Computed values

According to PBE+D3, AlCl₃ [C2/m] (external pressure of 4 GPa) has a theoretical min. direct gap of 4.960 eV.
According to DFT-PBEsol, Ga₂AlP₂As [P3m1] (external pressure of 4 GPa) (remark: without LO-TO splitting) has a highest Γ-point phonon frequency of 459 cm⁻¹.
At the DFT (LDA) level, ordered Ta₀.₇₅Nb₀.₂₅C [R3̄m] shows a theoretical band gap Eg of 0.00 eV.
At the SevenNet-l3i5 (machine-learned potential) level, TlBiSSe [P4/mmm] shows a G_VRH of 15.32 GPa, a Young's modulus E in the Hill approximation of 41.73 GPa, a C11 of 64.57 GPa, a C12 of 51.70 GPa, a C13 of 28.71 GPa and a C33 of 109.7 GPa.
According to EAM (force field), PtNiCu [P3m1] has a G_VRH of 51.23 GPa, a Young's modulus E in the Hill approximation of 139.3 GPa, a C11 of 259.5 GPa, a C12 of 139.7 GPa, a C13 of 109.5 GPa and a C33 of 251.1 GPa.
At the MACE-MPA-0 (machine-learned potential) level, MgZnSn₂O₆ [R3] shows a G_VRH of 57.76 GPa, a Young's modulus E in the Hill approximation of 153.2 GPa, a C11 of 269.3 GPa, a C12 of 125.2 GPa, a C13 of 84.20 GPa and a C33 of 215.9 GPa.
At the DFT-PBEsol level, Sc2TaNbAg4 [Pmm2] shows a theoretical band gap Eg of 0.00 eV.
According to DFT-PBE, FeRhC [Pnma] has an E_form of 0.34 eV per atom.
According to DFT (LDA), TiO2 [Pnma] (-1.5% biaxial strain in the (001) plane) has an electron effective mass of 1.83 m_e. As measured, unstrained TiO2 (anatase, I41/amd) has an electron mass of 1 m_e (smallest effective mass, slightly oxygen-deficient).
According to PBEsol+SOC, Li [Fm-3m] has a B0 of 14 GPa. Experimentally, Li (Im-3m) has a bulk modulus of 11.1 GPa (293 K).
According to SCAN, VNb₂CN₂ [Immm] (remark: doubtful) has a DOS within ~0.2 eV of EF of 0.541 states/eV per atom.
At the PBE0@PBE level, Rb2BrCl [P4/mmm] (on the lattice of Cs2BrCl) shows a theoretical min. direct gap of 5.990 eV.
According to DFT (LDA), WSnSe₄ [P6̄m2] (-2.4% (0001) biaxial strain) (remark: doubtful) has an energy difference ΔE with respect to the unstrained lattice of 7.813 meV/atom.
According to PBE+D3(BJ), In3NPAs [P3m1] (-1.5% uniaxial strain along [0001]) has a DOS within ~0.2 eV of EF of 0.115 states/eV per atom, an energy difference ΔE with respect to the unstrained lattice of 1.758 meV/atom and a tension-positive uniaxial stress of -1.639 GPa.
According to DFT-PBE, LuGaO₃ [P6₃/mmc] (-0.8% (112̄0) biaxial strain) has a cell volume per atom of 12.0 A^3/atom.
According to EAM (force field), CoNiCu [I4mm] has a lowest zone-center optical phonon frequency (negative if imaginary) of 165.9 cm⁻¹.